{"formula": "CHF3 adsorbed on bare β-Ga2O3(010)", "case": "coverage 0.73 per nm², intact", "xc": "r2SCAN+rVV10", "remark": "not checked against measurements; the surface is metastable, as it has a lower form", "adsorption energy (negative if bound) [eV]": -0.70}
{"formula": "amorphous indium gallium zinc oxide with an atomic ratio of In:Ga:Zn = 2:3:1", "case": "O atom (bonded to 1 In, 1 Ga and 1 Zn; 2.90 Å from the defect) at an O vacancy holding one H (charge -1; as H on metal; the missing O was bonded to 1 In and 2 Ga; nearest metals Ga at 1.8 Å, Ga at 1.8 Å, In at 2.1 Å, Ga at 3.6 Å and Ga at 3.6 Å)", "xc": "HSE06 on r2SCAN geometries", "remark": "such values missed their lab check; a learned potential made the glass; it may ionize in a larger cell; metals trap two of the electrons, and in HSE06 such forms are almost never as stable as charge +1", "quadrupole coupling C_Q of ¹⁷O [MHz]": 3.82}
{"formula": "fluorinated bixbyite Y2O3(111), with 9.3 F per nm²", "case": "surface Y atom (bonded to 3 O and 3 F; 1.0 Å below the surface's top heavy atom; one of 2 alike)", "xc": "HSE06 ΔSCF on r2SCAN+rVV10 geometries", "remark": "its lab check passed, but had no case like this; one of several forms of this termination; less sure for a transition metal in a compound", "core-level Y 3d5/2 binding-energy shift (relative to the substrate's own line) [eV]": 1.73}
{"formula": "SiO₂-covered Si(001) (model #3)", "case": "O atom (bonded to 2 Si at 1.62 to 1.68 Å with an angle of 118°; 3.7 Å from the defect's centre; 0.5 Å into the Si from the interface) at a Si dangling bond (backed by three Si, a centre of the Pb family) with added F (charge 0; 0.5 Å into the Si from the interface) in a stack", "xc": "PBEsol ΔSCF on HSE06 geometries", "remark": "atoms' shifts narrowly missed their lab check; one small model of the interface; includes this model's interface dipole", "core-level O 1s binding-energy shift (relative to the mean line inside the amorphous SiO2 without the defect) [eV]": -1.57, "initial-state part of the O 1s shift (relative to the mean line inside the amorphous SiO2 without the defect) [eV]": -0.18, "final-state (screening) part of the O 1s shift (relative to the mean line inside the amorphous SiO2 without the defect) [eV]": -1.39}
{"formula": "single rhodium adatom on rhodium (111) with a quarter-monolayer carbon coverage", "xc": "r2SCAN+rVV10", "remark": "not checked against measurements; the slab's magnetism may be an artefact; the added element's arrangement is assumed", "hopping diffusion barrier in the easiest direction [eV]": 1.432}
{"formula": "amorphous indium gallium zinc oxide with an atomic ratio of In:Ga:Zn = 1:1:4", "case": "O atom (bonded to 4 Zn; 3.24 Å from the defect) at an O vacancy (charge 0; the missing O was bonded to 4 Zn; nearest metals Zn at 1.7 Å, Zn at 1.8 Å, Zn at 2.0 Å, Zn at 2.1 Å and Zn at 2.8 Å)", "xc": "LAK on r2SCAN geometries", "remark": "such values missed their lab check; a learned potential made the glass", "quadrupole coupling C_Q of ¹⁷O [MHz]": -1.42}
{"formula": "gaseous InH3(OH2)", "xc": "PBE0-D3(BJ)", "shortest In-H distance (centre to ligand) [Å]": 1.726, "longest In-H distance (centre to ligand) [Å]": 1.737, "In-O distance (centre to ligand) [Å]": 2.441, "intrinsic atomic orbital charge on the central In [e]": 0.48, "Bader charge on the central In [e]": 1.15}
{"formula": "acetylacetone (enol) adsorbed on dried amorphous SiO2, with strained, exposed Si and 1.4 free OH per nm²", "case": "molecular adsorption, coverage 0.69 nm⁻²", "xc": "rev-vdW-DF2//r2SCAN+rVV10", "remark": "the same calculation in r2SCAN+rVV10 missed its lab check; one small patch, and a learned potential made the glass; the surface is metastable, as it has a lower form; at best metastable, as a reacted form is lower in r2SCAN+rVV10", "adsorption energy (negative if bound) [eV]": -1.60}
{"formula": "Cu₂O(100) with bridging OH at an areal density of 5.6/nm², standing in for copper's native oxide", "case": "reaction Hf(NMe2)4 → Hf(NMe2)3* + NMe2* (Hf(NMe2)4 = tetrakis(dimethylamido)hafnium) at a full inhibitor layer of acetic acid (bound by AcOH + OH* → C2H3O2* + H2O; 5.6 per nm²), 1.43 nm² supercell", "xc": "rev-vdW-DF2//r2SCAN+rVV10", "remark": "not checked against measurements; a surface atom is drawn up, over an unknown barrier; in the adsorbed product the ligand only bridges to the surface", "reaction energy (from the separated reactants to the adsorbed products) [eV]": 1.73}
{"formula": "fluorite-type ScH₂", "case": "r2SCAN-optimized geometry", "xc": "hybrid DFT (HSE06)", "mean Fermi velocity [×10⁵ m/s]": 7.52}
{"formula": "bare ruthenium(0001)", "case": "reaction HfCl4 → HfCl3* + Cl* at a full inhibitor layer of iodoethane (bound by EtI → C2H4* + I* + ½ H2; 2.5 per nm²), surface cell area 1.57 nm², p = 10 Pa", "xc": "transition-state theory on r2SCAN+rVV10", "remark": "not checked against measurements; an unconfirmed saddle; the inhibitors move aside, over an unknown barrier; the product can fall back, so it assumes a further step that takes 1 s; with estimated vibrations", "log10 of the net rate per site in s⁻¹, ignoring competing reactions (150 °C)": -5.9, "log10 of the net rate per site in s⁻¹, ignoring competing reactions (250 °C)": -6.9, "log10 of the net rate per site in s⁻¹, ignoring competing reactions (350 °C)": -7.8}
{"formula": "Ta(HF)(NH)F₃(ads) → Ta(NH)F₃(ads) + HF(ads) on ε-TaN(101̄1) (N termination)", "xc": "r2SCAN+rVV10//rev-vdW-DF2", "remark": "the same calculation in rev-vdW-DF2 missed its lab check; a reactant or product has no intact minimum", "activation barrier from the adsorbed reactant [eV]": 0.70}